DFT results

At the DFT (r2SCAN) level, TiAlB4 in P6/mmm, no. 191 (under biaxial strain of +3% in the (11-20) plane, other dimensions fixed) shows an electronic density of states near the Fermi level (within about 0.4 eV) of 0.203 states/eV per atom, a strain energy per atom of 25.59 meV per atom and a mean in-plane stress (negative in compression) of 15.19 GPa. At the DFT (r2SCAN) level, PbCdF4 in P4/mmm (at 15 GPa) shows a hole eff. mass (directional harmonic avg.) of 2.127 m_e. According to PET-OMat-S (machine-learned potential), Ta3Mo5 in Imm2, no. 44 (under biaxial strain of +2% in the (100) plane, other dimensions fixed) has a strain energy per atom of 21.05 meV per atom and a mean in-plane stress (negative in compression) of 9.711 GPa. At the DFT (PBEsol) level, NaP3O8 in C2/m, no. 12 shows a ΔH_f of -2.15 eV/atom. According to SevenNet-0 (machine-learned potential), Mn3AsCl2Br in Pm, no. 6 (under biaxial strain of -1.5% in the (010) plane, other dimensions fixed) has a strain energy per atom of 1.679 meV per atom and a mean in-plane stress (negative in compression) of -0.604 GPa. According to DFT (r2SCAN), Ta3MoC4 in R-3m, no. 166 has a ΔH_f of -0.53 eV/atom. According to DFT (PBEsol), Ba4TaNbO9 in P3c1 has an atomic volume of 16.9 Å³ per atom. At the DFT (PBEsol) level, Ca3Ni8In in R3m, no. 160 (at 10 GPa) shows an atomic volume of 13.3 Å³ per atom.